PBEsol run on grain-boundary Pd in fcc Cu (Σ7 twist, (111) plane), 1.16 nm² per solute atom (remark: the same calculation in r2SCAN missed its lab check) finished: energy change on moving the solute from a substitutional site in bulk Cu to the most stable segregation site = -0.01 eV
HSE06 on r2SCAN geometries run on amorphous multicomponent oxide with In, Ga and Zn cations in a mole ratio of 4:1:1, Ga atom (bonded to 4 O; 2.85 Å from the defect) at an O vacancy with one H 4.2 Å away (charge -1; as H on metal; the missing O was bonded to 1 In and 2 Ga; the metals nearest to the vacant site are Zn at 1.7 Å, In at 1.8 Å, In at 2.3 Å, In at 2.4 Å and Ga at 3.5 Å) (remark: such values missed their lab check; a learned potential made the glass; metals trap two of the electrons, and in HSE06 such forms are almost never as stable as charge +1) finished: ⁷¹Ga quadrupole coupling constant (C_Q) = 19.6 MHz
r2SCAN-D4/SMD//B3LYP-D4 with no outer waters run on the aqueous conversion of [Hf(C4H4O4)(OH)2(H2O)2] (octahedral, singlet, ligand bound by 2 carboxyl O) to [Hf(C4H4O4)(OH)2(H2O)3] (pentagonal bipyramidal, singlet, ligand bound by 2 carboxyl O), balanced by liquid water; ligand, in any protonation state: succinate (remark: not checked against measurements) finished: ΔG°(25 °C) = 17.5 kJ/mol
PBE0-D3(BJ)/SMD//B3LYP-D4 with no outer waters and a literature proton hydration energy run on equilibrium between [Ba(C2H7O7P2)(H2O)6]⁺ + H2O and [Ba(C2H6O7P2)(H2O)7] + H⁺ in water, ligand, in any protonation state: 1-hydroxyethane-1,1-diphosphonate (remark: the same calculation in ωB97M-V/SMD missed its lab check; the method's mean absolute error on like measurements is 4.1 log units) finished: negative base-10 logarithm of the acid dissociation constant at 25 °C = 4.3
rev-vdW-DF2 run on Mo(acac)3 on Mo(110) precovered with 6.8 × 10¹⁴ O atoms/cm², 1.75 nm² cell, acac: acetylacetonate finished: net Bader charge of the adsorbate = -2.07 e, change in work function due to adsorption = -1.30 eV, highest-frequency harmonic mode of the adsorbate = 3115 cm^-1
HISS run on zinc blende AlAs, Al-site Cr (Cr_Al), N↑ − N↓ equivalent to 3 μB at q = 0 and 4 μB at q = -1 (remark: such values missed their lab check) finished: vertical photoluminescence energy for electron capture at charge 0 = 1.23 eV, Franck-Condon photoionization energy for electron release from charge -1 = 1.64 eV, vertical emission energy for radiative hole capture at charge state -1 = 0.74 eV, vertical photoionization energy for hole emission from charge state 0 = 1.14 eV
DD-r2SCAN run on HfO2 (Pca2_1), interstitial O (O_i), N↑ − N↓ equivalent to 1 μB at q = +1 and 0 μB at q = 0 (remark: one charge is never the lowest (negative U)) finished: (0/+) thermodynamic transition level above the valence band edge = 1.14 eV, (0/+) thermodynamic transition level below the conduction band edge = 5.74 eV
DD-r2SCAN run on α-Al2O3 (R-3c), O-site F complexed with O-site C (F_O–C_O), minimum-energy configuration at every charge state (remark: the pair may not be bound; the supercell may bias an open shell's anisotropy; not checked against measurements) finished: lowest principal value of the elastic dipole tensor for q = +2, E_F = E_VBM (positive = expansive) = 5.2 eV, middle principal elastic dipole moment at charge +2, Fermi level at VBM (sign convention: positive expands the crystal) = 9.1 eV, largest eigenvalue of the defect force-dipole tensor at charge +2, with the Fermi level at the valence band edge (positive when the defect expands the lattice) = 25.1 eV
HISS run on V_O with added H near the a-HfO2/a-Al2O3 interface, 0.9 Å into the a-HfO2 from interface 1 (remark: one site in one model; includes a wider rearrangement of the stack; its depth differs with its charge; the same calculation in HSE06 missed its lab check) finished: trap energy E_T − E_V for the +1/-1 transition, with respect to the a-HfO2 valence band = 5.22 eV
ωB97M-V//ωB97X-D3(BJ) run on gas-phase dissociation VH(NHMe)3⁻ → V(NHMe)3 + H⁻ (remark: not checked against measurements) finished: ΔE of dissociation at 0 K = 2.62 eV
RPBE//rev-vdW-DF2 run on O2_ads → 2 O_ads on Ir(111) (preadsorbed Cp, 1.2 nm⁻²), A = 1.61 nm² (remark: any barrier to entering the layer is left out) finished: transition-state energy relative to the gas-phase reactant = -0.77 eV
rev-vdW-DF2 run on *AlH(CH3)2 → *Al(CH3)2 + *H on NiAl(100) (Al-terminated) finished: d_TS(Al-H), breaking bond = 3.35 angstrom, ν‡ (magnitude of the imaginary frequency, fixed slab) = 370 cm^-1, ZPE difference between transition state and initial state = -0.07 eV
LAK on r2SCAN geometries run on InGaZnO4 (R3m) with Nb on 6.25% of the In sites (7.7×10²⁰ cm⁻³), crystal with Ga and Zn in separate layers, periodic array of neutral dopants, at the undoped r2SCAN lattice, site symmetry 3m, no spin-orbit coupling (remark: the same calculation in HSE06 missed its lab check; another form is close in energy, and other methods may prefer it) finished: optical effective mass along the c axis (undoped host, rigid bands, same electron concentration) = 0.400 mₑ, m*_opt ⊥ c (undoped host, rigid bands, same n) = 0.391 mₑ
HSE06 ΔSCF on r2SCAN+rVV10 geometries run on α-cristobalite SiO2(101) with 4.9 Q³ silanols/nm², N atom (in C2H6GaN; bonded to 2 C and Ga; accepting an H bond from O) of the adsorbed product of the step O-Ga(NMe2)2* + H → O-Ga(NMe2)* + HNMe2 (earlier: Ga(NMe2)3 monomer binds at O-H and loses NMe2 as HNMe2), coverage = 0.61/nm2 (remark: not checked against measurements; the product may have lower forms) finished: core-level N 1s binding-energy shift (relative to N bonded to 2 C and Ga in gaseous Ga(NMe2)3) = 0.48 eV
r2SCAN run on amorphous multicomponent oxide with In, Ga and Zn cations in a mole ratio of 5:1:3, O atom (bonded to 3 In and 1 Zn; 2.83 Å from the defect) at interstitial H (charge -1; as H on metal; nearest metals In at 2.0 Å, In at 2.0 Å, Zn at 2.6 Å, Zn at 3.0 Å and Ga at 3.2 Å) (remark: not checked against measurements; a learned potential made the glass; usually not the lowest form at this charge; without the cell's charged background, about 0.2 eV higher per unit of positive charge; with the core hole its sign may differ) finished: O 1s BE shift (initial state only) vs. mean O BE of the defect-free film = 0.16 eV, defect-induced initial-state shift in the O 1s binding energy of the same atom = -0.10 eV
r2SCAN run on NbN (Fm-3m), shear plane (111), shear direction [-1-12], remaining stresses zero (remark: in r2SCAN the structure is unstable, or nearly so, even before it's strained) finished: deformation energy (1.4% strain in shear) = 0.9 meV atom⁻¹, deformation energy (3.5% strain in shear) = 5.8 meV atom⁻¹, deformation energy (7% strain in shear) = 24.9 meV atom⁻¹, deformation energy (10.5% strain in shear) = 56.9 meV atom⁻¹, deformation energy (14% strain in shear) = 98.9 meV atom⁻¹, deformation energy (17.5% strain in shear) = 146.0 meV atom⁻¹
transition-state theory on RPBE-D3(0) on r2SCAN+rVV10 geometries run on one Ne atom on free-standing graphene with a single C vacancy (remark: not checked against measurements; a lower path may be missing; rough, by a factor of ten or more; no tunnelling) finished: decadic logarithm of the sheet penetration rate (s⁻¹ per opening, from free gas at 1 bar, 25 °C) = -109.4, decadic logarithm of the sheet penetration rate (s⁻¹ per opening, from free gas at 1 bar, 400 °C) = -45.1
r2SCAN run on rearranged amorphous Si3N4 with F and NH, one impact of a neutral 5 eV O atom, θ_i = 0°, b = 1.77 Å from H at +0.7 Å and 1.30 Å from N at 0 Å relative to the top, T_slab = 0 K, at max force on the projectile (remark: not checked against measurements; one trajectory, not a mean; a learned potential made the glass) finished: E_pot relative to the resting slab plus the isolated projectile = 1.36 eV
r2SCAN run on zinc blende InP (F-43m), P-site S complexed with P-site N (S_P–N_P), charge +1, Cs symmetry, local vibrational mode: the highest of 3, mainly a stretch of In-N finished: fraction of the mode's kinetic energy localized on the defect's N atom = 0.95, modal KE fraction (In neighbour, 2.22 Å from defect N) = 0.03, angular deviation from ⟨111⟩ of the motion of the nitrogen atom in the defect = 18 °
HSE06 run on MgZnO2 (Pmc2_1), Mg-site Ni (Ni_Mg), alloy with ordered site occupancies (remark: this method missed its lab check on levels) finished: PL FWHM (300 K, electron capture, initial charge +1) = 0.71 eV
RPBE on rescaled r2SCAN geometries run on NiSi2 (Fm-3m), C trapped at a vacancy of Ni, relative to the defect-free crystal, C adjacent to 4 Si, CH4 as C source and H2 as by-product, pure Ni as reservoir for the removed Ni (remark: not checked against measurements) finished: solution energy without ZPE correction = 5.42 eV, heat of solution with the ZPE correction calculated in r2SCAN = 4.88 eV
r2SCAN-D4//ωB97X-D3(BJ) run on the gas-phase insertion SiH(CH3)3 + SiCl2 → CH3SiH(CH3)SiCl2CH3 (remark: the same calculation in ωB97M-V missed its lab check on activation energies) finished: H(TS) − H(separated reactants) at 298 K on the singlet (S = 0) surface = 78.5 kJ/mol
HISS run on interstitial O near the interface of SiO2 on the polar faces of 4H-SiC, 3.1 Å into the amorphous SiO2 from interface 1, the Si face, (0001), of 4H-SiC against SiO2, bonded to 1 O + 1 Si at charge 0, bonded to 2 Si at charge -2, Fermi level at the VBM of 4H-SiC, against O2 molecules (remark: one site in one model; not checked against measurements) finished: E^f (q = 0) = 1.85 eV, E^f (q = -1) = 4.05 eV, E^f (q = -2) = 5.43 eV
RPBE//rev-vdW-DF2 run on the reaction Si2H6* → SiH3SiH2* + H* on Co/Si-terminated CoSi(100) precovered with 1.9 (Cp) per nm², 1.56 nm² cell (remark: the clean surface's value is doubtful; the clean surface's cell may differ in width) finished: change in transition-state energy from the clean surface, with both energies relative to the gas = 0.13 eV
HISS run on cubic diamond (C), substitutional Cr dopant (Cr_C), N↑ − N↓ equivalent to 2 μB at q = 0 and 1 μB at q = -1 (remark: such values missed their lab check) finished: PL FWHM (0 K, electron capture, initial charge 0) = 0.12 eV, emission bandwidth at 0 K for hole capture by a center of charge -1 = 0.12 eV
TASK run on interstitial F defect in the near-interface region of model 2 of the SiO2/Si(001) stack, 1.3 Å into Si from interface 1, 2 Si bonds at q = +1, 1 Si bonds at q = -1 (remark: one site in one model; includes a wider rearrangement of the stack; its rebonding leaves an atom further out short of a bond; the defect moves or rebonds away from this site; its depth differs with its charge; the same calculation in HSE06 missed its lab check) finished: U_eff (q = 0) = -0.04 eV
HSE06 run on MgO (Fm-3m), Li on Mg's site next to Sc on Mg's site, charge +1, spin 1/2, about Cs symmetry, nucleus: O with 6 Mg at 2.08 to 2.14 Å, 2.93 Å from the atom with the most spin, mean of 2 alike (remark: HSE06, which gave the structure, may spread the hole too far) finished: atomic p spin population ρ_p (PAW sphere) = 0.037 electrons
rev-vdW-DF2 run on bare rutile SnO2(110), ordered monolayer of the thiol C12H23F3S (R-SH → RS* + H*, R = 12,12,12-trifluorododecyl, H* on a surface anion), 3.11 molecules per nm², 2 per cell (remark: this kind of calculation missed its lab check; sensitive to the slab's thickness; such tilts were far too large) finished: mean polar angle of the tail axes w.r.t. the surface normal = 58 °
rev-vdW-DF2//r2SCAN+rVV10 run on (101) ZnF2, reaction Zn* + F* + HCl(g) → ZnCl* + HF(g) at a top Zn atom (originally bonded to 5 F), cell area 1.32 nm² (remark: not checked against measurements) finished: energy change on ligand uptake = -0.39 eV
HSE06 ΔSCF on r2SCAN+rVV10 geometries run on bixbyite Y2O3(111) fluorinated to 3.1 bridge-bonded F atoms nm⁻², C atom (in C2H5S; bonded to 3 H and C) of reacted EtSH (split into C2H5S (on Y) and H (on O)), coverage = 0.52/nm2 (remark: its lab check passed, but had no case like this; other products may be lower) finished: C 1s binding energy (referenced to the vacuum level of the adsorbate-free surface, calibrated to one measured line) = 289.58 eV
r2SCAN with HSE06 band edges run on hawleyite (CdS), Ni interstitial (Ni_i), using elemental reference phases for the atomic chemical potentials (remark: a lower state may be missing; not checked against measurements) finished: defect formation energy at mid-gap = 1.05 eV, favoured charge state with the Fermi energy at the middle of the band gap = 1 e
r2SCAN run on NbAl3 (I4/mmm), Nb-site Y (Y_Nb), Δμ_i ≤ 0 and vacancy E_f ≥ 0 as the only bounds on the rich limits, no limits from other compounds (remark: not checked against measurements) finished: defect formation energy of dissolved Y, Nb-rich chemical potentials, bulk Y reference = 1.54 eV, defect formation energy of dissolved Y, Al-rich chemical potentials, bulk Y reference = -0.38 eV